Q: What does vdW-DF-C09 give for HgSbP (space group R3m)?
A: The elastic constant C44 is 18.65 GPa, the Poisson's ratio (Hill average) is 0.336, the longitudinal speed of sound in a polycrystal is 2.982 km/s, the transverse speed of sound in a polycrystal is 1.483 km/s and the elastic Debye temperature is 171.9 K.

Task: estimate the MACE-MPA-0 (machine-learned potential) result for CoPt7Si2 (space group I4/mmm, No. 139).
Answer: elastic constant C44 71.42 GPa, Poisson's ratio (Hill average) 0.352, longitudinal speed of sound in a polycrystal 4.372 km/s, transverse speed of sound in a polycrystal 2.092 km/s and elastic Debye temperature 282.0 K

Task: estimate the MACE-MPA-0 (machine-learned potential) result for NdCuIn3 (space group I4mm, No. 107).
Answer: elastic constant C44 33.24 GPa, Poisson's ratio (Hill average) 0.308, longitudinal speed of sound in a polycrystal 3.689 km/s, transverse speed of sound in a polycrystal 1.943 km/s and elastic Debye temperature 224.7 K

Task: estimate the PET-OMat-S (machine-learned potential) result for La5InSe4 (space group I4/m).
Answer: elastic constant C44 14.51 GPa, Poisson's ratio (Hill average) 0.294, longitudinal speed of sound in a polycrystal 3.830 km/s, transverse speed of sound in a polycrystal 2.067 km/s and elastic Debye temperature 221.3 K

Task: estimate the EAM (force field) result for TaAu3 (space group P-6m2, No. 187).
Answer: elastic constant C44 14.17 GPa, Poisson's ratio (Hill average) 0.454, longitudinal speed of sound in a polycrystal 3.008 km/s, transverse speed of sound in a polycrystal 0.875 km/s and elastic Debye temperature 114.4 K

Task: estimate the PBEsol result for VCu (space group P4/mmm, No. 123) (at the lattice parameters of VRh).
Answer: elastic constant C44 101.3 GPa, shear modulus (Hill average) 41.98 GPa, Young's modulus (Hill average) 113.6 GPa and Poisson's ratio (Hill average) 0.353

Q: What does PBEsol give for Sn4CGe3 (space group P3m1, No. 156)?
A: The elastic constant C44 is 24.78 GPa, the Poisson's ratio (Hill average) is 0.299, the Vickers hardness (empirical estimate) is 4.128 GPa, the longitudinal speed of sound in a polycrystal is 4.044 km/s, the transverse speed of sound in a polycrystal is 2.165 km/s and the elastic Debye temperature is 245.9 K.

Task: estimate the MACE-MPA-0 (machine-learned potential) result for SrNi2GaAl (space group I-4m2).
Answer: elastic constant C44 41.18 GPa, Poisson's ratio (Hill average) 0.301, longitudinal speed of sound in a polycrystal 4.412 km/s, transverse speed of sound in a polycrystal 2.353 km/s and elastic Debye temperature 297.5 K

Task: estimate the PET-OMat-S (machine-learned potential) result for NbTaCr2C4 (space group R-3m).
Answer: elastic constant C44 164.4 GPa, Poisson's ratio (Hill average) 0.243, longitudinal speed of sound in a polycrystal 6.960 km/s, transverse speed of sound in a polycrystal 4.055 km/s and elastic Debye temperature 619.6 K

Q: What does MACE-MPA-0 (machine-learned potential) give for CoPdNiSi6 (space group P3m1, No. 156)?
A: The elastic constant C44 is 44.50 GPa, the Poisson's ratio (Hill average) is 0.381, the longitudinal speed of sound in a polycrystal is 6.651 km/s, the transverse speed of sound in a polycrystal is 2.914 km/s and the elastic Debye temperature is 404.6 K.

Task: estimate the PET-OMat-S (machine-learned potential) result for TaPdNi2 (space group P4/mmm).
Answer: elastic constant C44 96.19 GPa, Poisson's ratio (Hill average) 0.395, longitudinal speed of sound in a polycrystal 4.569 km/s, transverse speed of sound in a polycrystal 1.904 km/s and elastic Debye temperature 269.1 K

Q: What does HSE06 give for YbBiO4 (space group I4_1/amd, No. 141) (remark: doubtful: the cell is unstable against strain in DFT)?
A: The elastic constant C44 is 54.05 GPa, the Poisson's ratio (Hill average) is 0.394, the longitudinal speed of sound in a polycrystal is 4.516 km/s, the transverse speed of sound in a polycrystal is 1.891 km/s and the elastic Debye temperature is 259.5 K.

Task: estimate the SevenNet-l3i5 (machine-learned potential) result for Y2O (space group P-3m1, No. 164).
Answer: elastic constant C44 40.21 GPa, Poisson's ratio (Hill average) 0.268, longitudinal speed of sound in a polycrystal 5.227 km/s, transverse speed of sound in a polycrystal 2.944 km/s and elastic Debye temperature 356.6 K

Q: What does PBEsol give for Hg2BeSeTe2 (space group P3m1, No. 156) (remark: doubtful: the cell is unstable against strain in DFT)?
A: The elastic constant C44 is 15.01 GPa, the Poisson's ratio (Hill average) is 0.404, the longitudinal speed of sound in a polycrystal is 2.864 km/s, the transverse speed of sound in a polycrystal is 1.150 km/s and the elastic Debye temperature is 126.8 K.

Q: What does SevenNet-0 (machine-learned potential) give for Ni2AuIn4 (space group R-3m, No. 166)?
A: The elastic constant C44 is 24.76 GPa, the Poisson's ratio (Hill average) is 0.385, the longitudinal speed of sound in a polycrystal is 3.438 km/s, the transverse speed of sound in a polycrystal is 1.489 km/s and the elastic Debye temperature is 184.4 K.

Task: estimate the EAM (force field) result for Co3Cu5 (space group P4/mmm).
Answer: elastic constant C44 86.74 GPa, Poisson's ratio (Hill average) 0.309, longitudinal speed of sound in a polycrystal 4.857 km/s, transverse speed of sound in a polycrystal 2.553 km/s and elastic Debye temperature 375.9 K